Crystal & Space group & Method & Remark & Result \\
\hline
RbNdSe$_4$ & #125 & HSE06 & 4f levels left out & calculated smallest valence-to-conduction band separation at the same k-point 2.12 eV \\
C$_{10}$H$_{15}$Br$_2$N$_3$Zn & #2 & HSE06 & - & calculated smallest valence-to-conduction band separation at the same k-point 3.62 eV; calculated band gap with SOC 3.56 eV \\
BaSn$_2$F$_{11}$ & #65 & r2SCAN & - & calculated smallest valence-to-conduction band separation at the same k-point 2.37 eV; calculated band gap with SOC 2.37 eV \\
K$_7$PbBi$_2$B$_{15}$O$_{30}$ & #155 & HSE06 & - & calculated smallest valence-to-conduction band separation at the same k-point 4.69 eV; calculated band gap with SOC 3.92 eV; calculated min. direct gap (incl. SOC) 3.92 eV \\
CsInGeCl$_6$ & #149 & HSE06 & - & calculated smallest valence-to-conduction band separation at the same k-point 4.14 eV; calculated band gap with SOC 3.94 eV \\
wadeite-type K$_2$SnSi$_3$O$_9$ & - & HSE06 & - & calculated smallest valence-to-conduction band separation at the same k-point 6.26 eV; calculated band gap with SOC 5.95 eV; calculated min. direct gap (incl. SOC) 6.26 eV \\
Bi$_3$Zn$_2$Ta$_3$O$_{14}$ & #166 & HSE06 & - & calculated smallest valence-to-conduction band separation at the same k-point 3.65 eV; calculated band gap with SOC 3.00 eV; calculated min. direct gap (incl. SOC) 3.00 eV \\
Ho$_2$SiI$_2$ & #166 & HSE06 & 4f levels left out & calculated smallest valence-to-conduction band separation at the same k-point 0.83 eV \\